With r2SCAN on HSE06 geometries, we obtain for a S dopant on an O site neighboring Cu at an interstitial site in quartz (SiO$_{2}$) in P3$_{2}$21 (charge 0, spin 1/2, about C1 symmetry, nucleus: O with 2 Si at 1.62 to 1.63 Å, 4.48 Å from the atom with the most spin) (remark: this charge is never the stable one) a quadrupole coupling eQVzz/h of ¹⁷O of -4.75 MHz and a net spin on the atom (in its Voronoi cell) of 0.016 electrons.